1. tr6-calcium disilicide, (11-20)-oriented surface, 7.7 Å film: DFT-r2SCAN E_surf 1.0 J/m2
2. MgRuNiGa [F-43m, cubic], (110)-oriented surface, 4.2 Å film: DFT-PBEsol E_surf 1.5 J/m2
3. TaPd [P4/mmm, tetragonal], (101)-oriented surface, 11.5 Å film: DFT-HSE06 electronic density of states near the Fermi level (within about 0.2 eV) 0.772 states/eV per atom
4. CrGa2S4 [P-3m1, trigonal]: rVV10 magnetic moment per atom 0.5 μB per atom